Computed values

We ran HSE06 (on a learned potential's structures, which DFT didn't relax again where its forces were small, with any size correction from that potential's own relaxations, and in HSE06's lattice) on Ca$_{2}$Mo$_{3}$O$_{8}$ in R$\bar{3}$m, rhombohedral and found that its HSE06 diffusion barrier for interstitial copper along the most favourable path is 3.04 eV.

We ran r²SCAN on the (20$\bar{2}$1) surface plane of MgCo$_{3}$B$_{2}$ in P6/mmm, hexagonal (treated as non-magnetic) and found that its vacuum work function is 4.52 eV.

When Pt$_{2}$Ti$_{3}$Mo$_{2}$N$_{4}$ in P$\bar{3}$m1, trigonal is calculated with r²SCAN, the magnetic moment is 0.00 μ_B/atom.

When LaAsS in Pnma, orthorhombic is calculated with HSE, the calculated direct band gap is 0.62 eV and the calculated band-gap energy (incl. SOC) is 0.57 eV.